DFT results

hexagonal HoAgSn (space group P6$_{3}$mc) was studied in DFT (r2SCAN), where its formation energy equals -0.65 eV per atom.

Within DFT (r2SCAN), tetragonal Pd$_{2}$PtGa (space group P4/mmm) is found to have a mean atoms-in-molecules (AIM) basin volume for Pd of 15.0 Å³, a mean atoms-in-molecules (AIM) basin volume for Pt of 17.8 Å³ and a mean atoms-in-molecules (AIM) basin volume for Ga of 11.2 Å³.

rhombohedral SrHgGa$_{2}$Cl$_{8}$ (space group R$\bar{3}$) was studied in r2SCAN + SOC, where its VB spin splitting equals 0.00 meV, its valence-band spin-splitting strength α$_{v}$ equals 0.00 eV Å, its conduction band spin-splitting energy equals 0.00 meV and its conduction band spin splitting parameter α$_{c}$ equals 0.00 eV Å.

monoclinic HfTi$_{2}$Pd$_{4}$As$_{4}$ (space group Pm) was studied in DFT (r2SCAN), where its Fermi-level DOS projected onto Hf 5d orbitals (per eV per Hf atom) equals 0.21, its Fermi-level DOS projected onto Ti 3d orbitals (per eV per Ti atom) equals 0.38, its Fermi-level DOS projected onto Pd 4d orbitals (per eV per Pd atom) equals 0.068, its Fermi-level DOS projected onto As 4s orbitals (per eV per As atom) equals 0.003 and its Fermi-level DOS projected onto As 4p orbitals (per eV per As atom) equals 0.063.

tetragonal YSc$_{5}$Rh$_{4}$ (space group P4/mmm) was studied in DFT (r2SCAN), where its resistivity–mean free path product along the worst axis equals 17.7 ×10⁻¹⁶ Ω m².

Cs2Cd2Po2S (space group C2/m) was studied in r2SCAN+rVV10, where its formation energy equals -0.90 eV per atom.

orthorhombic LaZn$_{3}$As$_{3}$ (space group Pnma) was studied in DFT (r2SCAN), where its conduction-band effective mass equals 0.34 m_e.

Within DFT (r2SCAN), tetragonal RuIr$_{5}$Ga$_{4}$ (space group P4/mmm) is found to have a bulk modulus B$_{0}$ of 261 GPa.

Within r2SCAN+U, orthorhombic TlMnZrF$_{7}$ (space group Cmcm) is found to have a bandgap pressure coefficient α$_{P}$ of -47.7 meV/GPa, a calculated hydrostatic deformation potential of the gap (dE_g/dlnV) of 3.26 eV, a calculated rate of change of the minimum vertical gap with the natural logarithm of volume of 3.35 eV, a logarithmic volume derivative of the magnetic moment of 0.01 and a bulk modulus B of 68.3 GPa.

Within r2SCAN+U, triclinic CsIn$_{2}$PuBr$_{6}$ (space group P1) is found to have a formation energy of -1.50 eV per atom.

Within hybrid DFT (HSE06), tetragonal PaOsPO (space group P4/nmm) is found to have a calculated band-gap energy of 0.58 eV.

Within DFT (r2SCAN), PdAg2Zn9 (space group P-1) is found to have a nearest-neighbour Pd–Zn distance of 2.64 angstrom, a closest Zn–Zn contact distance of 2.66 angstrom and a nearest-neighbour Ag–Zn distance of 2.70 angstrom.

Within hybrid DFT (HSE06), monoclinic RbTlAgCl$_{6}$ (space group C2) is found to have a largest magnitude of the magnetisation integrated over one Ag-centred atomic sphere of 0.43 μ_B and a largest magnitude of the magnetisation integrated over one Cl-centred atomic sphere of 0.13 μ_B.

Within r2SCAN+U, monoclinic RbPu(SO$_{4}$)$_{2}$ (space group P2/c) is found to have a largest sphere-integrated spin magnetisation of 4.49 μ_B.

Within r2SCAN+U, K3UCl6 (space group P2_1/c, No. 14) is found to have a mean atoms-in-molecules (AIM) basin volume for K of 22.3 Å³, a mean atoms-in-molecules (AIM) basin volume for U of 21.7 Å³ and a mean atoms-in-molecules (AIM) basin volume for Cl of 38.2 Å³.

FrPtSb (space group P21/c) was studied in r2SCAN+rVV10, where its density of electronic states at ε$_{F}$ equals 0.25 per eV per atom.